Calculated properties

Crystal, Space group, System, Functional, ²⁷Al CQ [MHz], ηQ, Voronoi spin population of the atom [electrons], s-orbital spin population in the atom's PAW sphere [electrons], net p-electron spin within the atom's projector augmented-wave sphere [electrons]
wurtzite aluminum nitride, P6₃mc, "titanium at the aluminum position complexed with zinc at the aluminum position (Ti_{Al}–Zn_{Al}), charge -1, spin 1/2, about Cs symmetry, nucleus: Al with 4 N at 1.84 to 1.90 Å, 3.12 Å from the atom with the most spin, mean of 2 alike", hybrid DFT (HSE06), 3.33, 0.78, 0.002, 0.001, 0.001